rs-GaN with 12.5 cation% Ca and 12.5 cation% Sn, stress-free, one quasi-random Ga36Ca6Sn6N48 cell; HSE06 on r2SCAN+rVV10 geometries (remark: not checked against measurements); highest occupied level relative to that of the wurtzite phase, aligned at the anions: -0.35 eV; conduction band minimum relative to that of the wurtzite phase, anion-aligned: 0.18 eV
rock salt Al0.67Sc0.33N with As on 4.17% of the anion sites, stress-free, one quasi-random Al32Sc16N46As2 cell; HSE06 on r2SCAN+rVV10 geometries (remark: not checked against measurements); highest occupied level relative to that of the wurtzite phase, aligned at the anions: 1.08 eV; conduction band minimum relative to that of the wurtzite phase, anion-aligned: -0.64 eV
Sr-Sn codoped zincblende AlN with 12.5% and 12.5% of the cations replaced, respectively, stress-free, one quasi-random Al36Sr6Sn6N48 cell; HSE06 on r2SCAN+rVV10 geometries (remark: not checked against measurements); highest occupied level relative to that of the wurtzite phase, aligned at the anions: -0.38 eV; conduction band minimum relative to that of the wurtzite phase, anion-aligned: 0.01 eV
rs-Al0.75Sc0.25N with 4.17 cation% Ca and 4.17 cation% Si, stress-free, one quasi-random Al32Sc12Si2Ca2N48 cell; HSE06 on r2SCAN+rVV10 geometries (remark: not checked against measurements); highest occupied level relative to that of the wurtzite phase, aligned at the anions: 1.04 eV; conduction band minimum relative to that of the wurtzite phase, anion-aligned: -0.59 eV
rock salt GaN with Zn on 16.7% of the cation sites and Sn on 16.7% of the cation sites, stress-free, one quasi-random Ga32Zn8Sn8N48 cell; HSE06 on r2SCAN+rVV10 geometries (remark: not checked against measurements); highest occupied level relative to that of the wurtzite phase, aligned at the anions: -0.28 eV; conduction band minimum relative to that of the wurtzite phase, anion-aligned: -0.21 eV
rock-salt ZnO with 8.33% In substitution and 4.17% compensating cation vacancies (both per cation site), stress-free, one quasi-random Zn42In4O48 cell; HSE06 on r2SCAN+rVV10 geometries (remark: not checked against measurements); highest occupied level relative to that of the wurtzite phase, aligned at the anions: -0.04 eV; conduction band minimum relative to that of the wurtzite phase, anion-aligned: 0.23 eV
Mg-Sn codoped zincblende GaN with 8.33% and 8.33% of the cations replaced, respectively, stress-free, one quasi-random Ga40Mg4Sn4N48 cell; HSE06 on r2SCAN+rVV10 geometries (remark: not checked against measurements); highest occupied level relative to that of the wurtzite phase, aligned at the anions: 0.04 eV; conduction band minimum relative to that of the wurtzite phase, anion-aligned: -0.07 eV
(Ga, La) co-doped layered hexagonal AlN with 16.7% Ga and 16.7% La on the cation sites, layers held flat, stress-free, one quasi-random Al32Ga8La8N48 cell; HSE06 on r2SCAN+rVV10 geometries (remark: not checked against measurements); highest occupied level relative to that of the wurtzite phase, aligned at the anions: 0.41 eV; conduction band minimum relative to that of the wurtzite phase, anion-aligned: -0.24 eV
zinc-blende-type Zn0.67Mg0.33O alloyed with Sn, with cation-site fractions of 4.17% Sn and 4.17% compensating vacancies, stress-free, one quasi-random Zn28Mg16Sn2O48 cell; HSE06 on r2SCAN+rVV10 geometries (remark: not checked against measurements); highest occupied level relative to that of the wurtzite phase, aligned at the anions: 0.22 eV; conduction band minimum relative to that of the wurtzite phase, anion-aligned: -0.26 eV
Zn-Mo codoped zincblende GaN with 37.5% and 12.5% of the cations replaced, respectively, stress-free, one quasi-random Ga24Zn18Mo6N48 cell; HSE06 on r2SCAN+rVV10 geometries (remark: not checked against measurements); highest occupied level relative to that of the wurtzite phase, aligned at the anions: 0.05 eV; conduction band minimum relative to that of the wurtzite phase, anion-aligned: 0.59 eV
Li-In codoped zincblende ZnO with 25% and 25% of the cations replaced, respectively, stress-free, one quasi-random Zn24Li12In12O48 cell; HSE06 on r2SCAN+rVV10 geometries (remark: not checked against measurements); highest occupied level relative to that of the wurtzite phase, aligned at the anions: 0.18 eV; conduction band minimum relative to that of the wurtzite phase, anion-aligned: -0.16 eV
zinc blende GaN with Sr on 4.17% of the cation sites and Ti on 4.17% of the cation sites, stress-free, one quasi-random Ga44Sr2Ti2N48 cell; HSE06 on r2SCAN+rVV10 geometries (remark: not checked against measurements); highest occupied level relative to that of the wurtzite phase, aligned at the anions: 0.44 eV; conduction band minimum relative to that of the wurtzite phase, anion-aligned: -0.16 eV
Be-Zr codoped zincblende AlN with 4.17% and 4.17% of the cations replaced, respectively, stress-free, one quasi-random Al44Be2Zr2N48 cell; HSE06 on r2SCAN+rVV10 geometries (remark: not checked against measurements); highest occupied level relative to that of the wurtzite phase, aligned at the anions: 0.16 eV; conduction band minimum relative to that of the wurtzite phase, anion-aligned: -1.05 eV
Li-Si codoped zincblende GaN with 8.33% and 16.7% of the cations replaced, respectively, stress-free, one quasi-random Ga36Si8Li4N48 cell; HSE06 on r2SCAN+rVV10 geometries (remark: not checked against measurements); highest occupied level relative to that of the wurtzite phase, aligned at the anions: 0.44 eV; conduction band minimum relative to that of the wurtzite phase, anion-aligned: -0.18 eV
Mg-Sn codoped zincblende GaN with 16.7% and 16.7% of the cations replaced, respectively, stress-free, one quasi-random Ga32Mg8Sn8N48 cell; HSE06 on r2SCAN+rVV10 geometries (remark: not checked against measurements); highest occupied level relative to that of the wurtzite phase, aligned at the anions: -0.29 eV; conduction band minimum relative to that of the wurtzite phase, anion-aligned: -0.03 eV